bixbyite In2O3, Ir_In, ground-state configuration in each charge state; r²SCAN (remark: not checked against measurements); ΔV_rel (q = +2, E_F = E_V) -2.9 Å³; relaxation volume in charge state +2 with the Fermi level at the conduction band minimum 7.9 Å³
Ag in Fm-3m, Al on Ag's site at the intrinsic stacking fault on (111); r²SCAN (VASP); relaxation volume Ω_rel in the bulk-like region distant from the fault -2.3 Å³
4H-SiC in P63mc, O on C's site next to P on Si's site, in its lowest form at each charge; r²SCAN (remark: not checked against measurements); ΔV_rel (q = +1, E_F = E_V) 0.9 Å³; relaxation volume in charge state +1 with the Fermi level at the conduction band minimum 1.2 Å³; dE_f/dε_∥ ((001) biaxial strain, tension positive, charge state +1, E_F = E_VBM) -120 meV/%; dE_f/dε for uniaxial stress ∥ [100] (ε > 0 in tension, q = +1, E_F = E_VBM, min. over orientations) -104 meV/%; formation energy change per unit tensile strain under [100] uniaxial stress, highest value over orientations, q = +1, E_F at the valence band maximum 63 meV/%
alpha-MoSi2, Ga_Si; GGA-PBEsol (remark: not checked against measurements); relaxation volume 2.1 Å³; strain derivative of the formation energy under tensile biaxial strain in the (001) plane 5 meV/%; dE_f/dε (uniaxial stress ∥ [100], tensile ε > 0) 2 meV/%
quartz (SiO2) in P3_221, no. 154, Ge_i, minimum-energy geometry along the jump path; HSE (remark: not checked against measurements); ΔV_rel (q = +2, E_F = E_V) 11.3 Å³; relaxation volume in charge state +2 with the Fermi level at the conduction band minimum 45.0 Å³
zinc-blende SiGe in F-43m, interstitial P, an ordered alloy, in the lowest form on its migration path; DD-r²SCAN (remark: a rival form or path lies close; not checked against measurements); ΔV_rel (q = +1, E_F = E_V) 22.8 Å³; relaxation volume in charge state +1 with the Fermi level at the conduction band minimum 20.2 Å³
monoclinic HfO2, C_O, ground-state configuration in each charge state; HSE (remark: not checked against measurements); ΔV_rel (q = +1, E_F = E_V) 2.3 Å³; relaxation volume in charge state +1 with the Fermi level at the conduction band minimum 2.4 Å³
zinc-blende GaP in F-43m, no. 216, nearest-neighbor H_i–O_P pair, ground-state configuration in each charge state; HSE (remark: not checked against measurements); ΔV_rel (q = +2, E_F = E_V) 9.9 Å³; relaxation volume in charge state +2 with the Fermi level at the conduction band minimum 3.6 Å³; lowest (most negative or least positive) strain derivative of the formation energy among defect orientations, (001) biaxial tension, charge state +2, Fermi level at the valence band maximum -88 meV/%; largest (most positive) strain derivative of the formation energy among defect orientations, (001) biaxial tension, charge state +2, Fermi level at the valence band maximum -10 meV/%; dE_f/dε for uniaxial stress ∥ [110] (ε > 0 in tension, q = +2, E_F = E_VBM, min. over orientations) -45 meV/%; formation energy change per unit tensile strain under [110] uniaxial stress, highest value over orientations, q = +2, E_F at the valence band maximum 29 meV/%
Si-I, Y_i, ground-state configuration in each charge state; r²SCAN; ΔV_rel (q = +2, E_F = E_V) 26.2 Å³; relaxation volume in charge state +2 with the Fermi level at the conduction band minimum 20.5 Å³; dE_f/dε_∥ ((001) biaxial strain, tension positive, charge state +2, E_F = E_VBM) -200 meV/%; dE_f/dε for uniaxial stress ∥ [110] (ε > 0 in tension, q = +2, E_F = E_VBM, min. over orientations) -97 meV/%; formation energy change per unit tensile strain under [110] uniaxial stress, highest value over orientations, q = +2, E_F at the valence band maximum -91 meV/%
Co1 Si2 in Fm-3m, no. 225, Ir_i; r²SCAN; relaxation volume in a 192-site supercell 10.3 Å³; d_min(defect–Si) 2.47 Å; Q_Bader(Ir), defect atom -1.45 e
wurtzite AlN in P63mc, Ga on Al's site, in its lowest form at each charge; DD-r²SCAN (remark: not checked against measurements); V_rel (q = 0) 1.9 Å³; rate of change of formation energy with (001) in-plane biaxial tensile strain at charge 0 -28 meV/%; slope of defect formation energy vs. axial tensile strain, uniaxial stress in the [100] direction, q = 0 -10 meV/%
Cu in Fm-3m, no. 225, Fe_Cu; r²SCAN; relaxation volume in a 216-site supercell 1.3 Å³; d_min(defect–Cu) 2.54 Å; Q_Bader(Fe), defect atom 0.43 e; Fe defect site moment along the supercell's total magnetic moment 2.98 Bohr magnetons
monoclinic ZrO2 in P2_1/c, no. 14, As_i, minimum-energy geometry along the jump path; r²SCAN (remark: not checked against measurements); ΔV_rel (q = -1, E_F = E_V) 11.4 Å³; relaxation volume in charge state -1 with the Fermi level at the conduction band minimum 11.3 Å³
fcc Rh, Mg_Rh; r²SCAN (remark: the same calculation in PBEsol missed its lab check); relaxation volume 1.6 Å³; strain derivative of the formation energy under tensile biaxial strain in the (111) plane -42 meV/%; dE_f/dε (uniaxial stress ∥ [100], tensile ε > 0) -11 meV/%
alpha-GaN, nearest-neighbor V_Ga–Zn_Ga pair, minimum-energy geometry along the jump path; HSE (remark: the pair may not be bound; a rival form or path lies close; not checked against measurements); ΔV_rel (q = -4, E_F = E_V) 8.7 Å³; relaxation volume in charge state -4 with the Fermi level at the conduction band minimum -15.7 Å³
B2 RuAl in Pm-3m, no. 221, Sc_Al; GGA-PBEsol (remark: not checked against measurements); relaxation volume 5.6 Å³; strain derivative of the formation energy under tensile biaxial strain in the (001) plane -81 meV/%; dE_f/dε (uniaxial stress ∥ [100], tensile ε > 0) -27 meV/%